Simulation summary

rev-vdW-DF2 gives AlF3 adsorbed on Al-terminated NiAl(100) (remark: this method missed its lab check on binding energies) a harmonic Gibbs free energy of adsorption at 10 Pa and 200 °C of -1.46 eV, a harmonic Gibbs free energy of adsorption at 10 Pa and 300 °C of -1.21 eV and a harmonic Gibbs free energy of adsorption at 10 Pa and 400 °C of -0.96 eV.
RPBE//rev-vdW-DF2 predicts that SiCl₂F₂ on Si/Ti-terminated Ti₅Si₃(0001) (remark: the same calculation in rev-vdW-DF2 missed its lab check on binding energies; the program warned about an electronic state) has a harmonic Gibbs free energy of adsorption at 10 Pa and 200 °C of 0.32 eV, a harmonic Gibbs free energy of adsorption at 10 Pa and 300 °C of 0.58 eV and a harmonic Gibbs free energy of adsorption at 10 Pa and 400 °C of 0.83 eV.